Calculated properties

r²SCAN gives CHf₂N₅Zr₄ in C2/m, no. 12 a mean density of states in a window of roughly ±0.4 eV centred on E_F of 0.286 states/eV per atom and a mixing energy relative to Hf₆CN₅ and Zr₆CN₅ in the C2/m structure of -5.967 meV/atom. MS2 gives Hf₅N₆Zr in C2/m, no. 12 a mean density of states in a window of roughly ±0.4 eV centred on E_F of 0.297 states/eV per atom. r²SCAN gives ordered Zr₀.₅Ti₀.₅Se₂ in P2/m, no. 10 (under +2.4% of biaxial strain in the (100) plane) a mean density of states in a window of roughly ±0.4 eV centred on E_F of 0.157 states/eV per atom. r²SCAN gives a neutral Ti vacancy in ZrTiN in Cmmm (24-atom cell) a mean density of states in a window of roughly ±0.4 eV centred on E_F of 0.573 states/eV per atom. GGA-PBEsol gives a neutral Sc(Nb) center in B₂NbSc in Pmc2₁, no. 26 (32-atom cell) a mean density of states in a window of roughly ±0.4 eV centred on E_F of 0.542 states/eV per atom. GGA-PBE predicts that a neutral V(Hf) center in ordered Hf₀.₅ZrTi₀.₅N in Amm2, no. 38 (24-atom cell) has a mean density of states in a window of roughly ±0.4 eV centred on E_F of 0.632 states/eV per atom. r²SCAN gives a neutral Cᵢ center in C₃NbTa₂ in P-3m1, no. 164 (24-atom cell) a mean density of states in a window of roughly ±0.4 eV centred on E_F of 0.305 states/eV per atom. DFT-LDA predicts that Ge substituting for Al (site 2 of 2) in In4Al2N5P in Cm (1 in 4) has a mean density of states in a window of roughly ±0.4 eV centred on E_F of 0.101 states/eV per atom. DFT-LDA gives a neutral V(Ta) center (site 3 of 3) in ordered Ta₀.₅Nb₀.₅N in Pm, no. 6 (24-atom cell) a mean density of states in a window of roughly ±0.4 eV centred on E_F of 0.252 states/eV per atom. PBE+D3(BJ) predicts that In substituting for V in MoVS4 in P-6m2 (1 in 4) has a mean density of states in a window of roughly ±0.4 eV centred on E_F of 0.399 states/eV per atom, a degree of spin polarisation around E_F of 12.69 %, a net spin magnetisation per cell of 1.342 Bohr magnetons and a maximum local spin moment of 0.411 Bohr magnetons. GGA-PBE predicts that Zn substituting for Al in FeAl in Pm-3m (1 in 16) has a mean density of states in a window of roughly ±0.4 eV centred on E_F of 1.080 states/eV per atom, a degree of spin polarisation around E_F of -58.82 %, a net spin magnetisation per cell of 11.63 Bohr magnetons and a maximum local spin moment of 1.199 Bohr magnetons. RPBE predicts that a Ru(Co) center in Al₄CoNi₃ in R-3m, no. 166 (1 in 4) has a mean density of states in a window of roughly ±0.4 eV centred on E_F of 0.508 states/eV per atom.